When MgZnO2 (Pmc21) with In on 6.25% of the Mg sites (1.3×10²¹ cm⁻³) (ordered alloy, periodic array of neutral dopants, at the undoped r2SCAN lattice, no spin-orbit coupling) is calculated with HSE06 on r2SCAN geometries (remark: this method missed its lab check), the electron effective mass from the plasma frequency is 0.509 m0 and the unscreened plasma energy ħω_p is 1.89 eV. We ran r2SCAN on cubic ZnS (F-43m) with Br at 3.12% of the S positions and a dopant density of 8.0 × 10²⁰ /cm³ (neutral dopants in a periodic supercell, undoped r2SCAN lattice parameters, without SOC) (remark: the same calculation in HSE06 missed its lab check; the sampled k-points may miss some valleys) and found that its electron effective mass from the plasma frequency is 0.458 m0 and its unscreened plasma energy ħω_p is 1.55 eV.